methylated amorphous SiO2 (a model of SiOCH), with 2.8 Si-CH3 and 1.4 OH per nm², carrying the product of O-H* + Ru(tmm)(CO)3 → O-Ru(CO)3(tmm·H)*, H2 adsorbed, slab cell with a surface area of 1.45 nm² | rev-vdW-DF2//r²SCAN+rVV10 (remark: not checked against measurements; one patch of a glass that a learned potential made; the precursor's own reaction is doubtful; the slab may have a lower form) | molecular ΔE$_{ads}$ (negative for binding): -0.07 eV
N_O defect in amorphous InGaZnO$_{4}$ with a low mass density of 5.24 g cm⁻³, at an O site with original bond lengths of 1.81 and 1.86 Å (Ga–O) and 2.00 Å (Zn–O) | DFT-r2SCAN (remark: a learned potential made the glass; not checked against measurements, and a related check on crystals missed; a single hole may be bound too weakly; one site in one model; includes a lasting rearrangement of the glass; in a larger cell the conduction band may take its electrons) | correlation energy U including structural relaxation: 1.46 eV